DFT results

Compound & Space group & Case & Method & Remark & Result \\
\hline
MgTi$_3$N & Pm$\bar{3}$m, No. 221 & - & r2SCAN & - & rms displacement along one axis at 0 K (Mg) 0.051 Å; rms displacement along one axis at 0 K (Ti) 0.043 Å; rms displacement along one axis at 0 K (N) 0.053 Å \\
SnGe2O6 & C2/c & - & r2SCAN & - & vibrational free energy (50 K) 76 meV/atom; vibrational free energy (100 K) 75 meV/atom; vibrational free energy (200 K) 66 meV/atom; vibrational free energy (298 K) 50 meV/atom; vibrational free energy (600 K) -33 meV/atom; vibrational free energy (1000 K) -196 meV/atom \\
BaTi$_2$O$_5$ & Pnma, No. 62 & Ti 2p core level, reference: titanium, in space group 194 & r2SCAN & - & binding energy from the valence band top 454.92 eV; binding energy shift 1.12 eV; initial state part of the shift -0.99 eV; screening part of the shift 2.12 eV \\
Sr$_4$Bi$_2$O & I4mm, No. 107 & holes & r2SCAN+SOC & The undoped crystal's own electrons and holes change the coefficient by 10 μV/K or more up to 10¹⁸ per cm³ at 900 K, and the second set's often at heavier doping and lower temperature too. Those values hang on the gap, and on giving electrons and holes the same relaxation time. r2SCAN usually makes a gap too narrow. HSE06 gives these bands a gap of 0.88 eV & highest power factor over relaxation time (300 K) 5.0 ×10¹⁰ W/(m K² s); highest power factor over relaxation time (600 K) 13 ×10¹⁰ W/(m K² s); highest power factor over relaxation time (900 K) 20 ×10¹⁰ W/(m K² s) \\
HgTe & F$\bar{4}$3m, No. 216 & electrons & r2SCAN+SOC & The undoped crystal's own electrons and holes change the coefficient by 10 μV/K or more up to 10¹⁸ per cm³ at 300 K, up to 10¹⁹ at 600 K and up to 10¹⁹ at 900 K, and the second set's often at heavier doping and lower temperature too. Those values hang on the gap, and on giving electrons and holes the same relaxation time. r2SCAN can close a real gap. HSE06 gives these bands no gap & Seebeck coefficient at 600 K (doping 1e+18 per cm³) -48 μV/K; Seebeck coefficient at 600 K (doping 1e+19 per cm³) -89 μV/K; Seebeck coefficient at 600 K (doping 1e+20 per cm³) -54 μV/K \\
FeB-type HfSi & Pnma, No. 62 & - & PBEsol+SOC & - & phonon energy below which half of the resistivity at 77 K lies 15 meV \\
chalcopyrite In$_{0.5}$Al$_{0.5}$As & - & - & r2SCAN+rVV10 & - & thermal pressure at 300 K (a) 1.0 MPa/K; thermal pressure at 300 K (b) 1.0 MPa/K; thermal pressure at 300 K (c) 0.95 MPa/K \\
Ir$_3$Si & I4/mcm, No. 140 & calculated at 300 K & r2SCAN & - & cubic forces at classical thermal displacements percent of harmonic 14; four phonon percent of heat carrying phonons scattering 18; tunnelling percent of conductivity 4 \\
NASICON-type MnTi$_4$(PO$_4$)$_6$ & - & - & r2SCAN+U & - & highest phonon frequency 1280 cm-1; highest longitudinal phonon frequency at gamma 1275 cm-1; mean phonon frequency 501 cm-1; Debye temperature of the mean phonon frequency 960 K; widest phonon gap 260 cm-1; zero point energy 93.1 meV/atom \\
PdAlCrO$_6$ & P4$_2$nm, No. 102 & - & r2SCAN & - & magnetic moment 0.00 μB/atom \\
MnP-type PdSi & Pnma & - & r2SCAN & - & mean on site force constant (Pd) 142 N/m; mean on site force constant (Si) 134 N/m \\
Zr6Ni7Al16 & Fm-3m & - & r2SCAN & - & volume 15.0 Å³/atom \\